Computed values

tetragonal SrPbW2S8 (#82) / HSE (remark: doubtful) / hole effective mass m_h* harmonically averaged over directions: 0.900 m₀
orthorhombic In2Ga3AlAs6 (#21) / GGA-PBEsol (remark: doubtful: the gap is so narrow that the bands may be inverted) / hole effective mass m_h* harmonically averaged over directions: 0.054 m₀
rhombohedral K4HgP2 (#166), +0.5% biaxial strain in the (11-20) plane / r²SCAN (remark: doubtful) / hole effective mass m_h* harmonically averaged over directions: 2.432 m₀
triclinic copper metavanadate (#2), -1% uniaxial strain along [001] / HSE (remark: doubtful) / hole effective mass m_h* harmonically averaged over directions: 2.761 m₀
Hg2Mg5S4Se3 (R3m) / GGA-PBEsol / hole effective mass m_h* harmonically averaged over directions: 0.233 m₀
tetragonal Ca2SnMg2Se5 (#107), on the lattice of Pb2SnMg2Se5 / r²SCAN / hole effective mass m_h* harmonically averaged over directions: 0.143 m₀
tetragonal NaBaAgHfS4 (#112) / GGA-PBEsol / hole effective mass m_h* harmonically averaged over directions: 0.791 m₀ / total-energy difference E − E(ordered I-4): 8.085 meV per atom
monoclinic MgVPO6 (#8) / MVS (remark: doubtful) / hole effective mass m_h* harmonically averaged over directions: 5.655 m₀
monoclinic C4Cl2F6Te (#15) / SG4 (remark: doubtful) / hole effective mass m_h* harmonically averaged over directions: 2.978 m₀
GaAl2P2As (P3m1) / MVS / hole effective mass m_h* harmonically averaged over directions: 0.352 m₀
Na2In2S3Te (C2), on the lattice of Ag2In2S3Te / AM05 (remark: doubtful) / hole effective mass m_h* harmonically averaged over directions: 0.599 m₀
monoclinic Al2Te2ClBr (#8) / MS-PBEl / hole effective mass m_h* harmonically averaged over directions: 0.507 m₀
C4H4N6Te5 (P21/c) / r²SCAN+D3(BJ) / hole effective mass m_h* harmonically averaged over directions: 2.016 m₀
monoclinic germanium dioxide (#4) / HSE (remark: doubtful) / hole effective mass m_h* harmonically averaged over directions: 4.217 m₀
triclinic Sr2S3 (#2) / HISS (remark: doubtful) / hole effective mass m_h* harmonically averaged over directions: 0.999 m₀
tetragonal CdZnPbSe4 (#82), on the lattice of CdZnSnSe4 / TPSS / hole effective mass m_h* harmonically averaged over directions: 0.168 m₀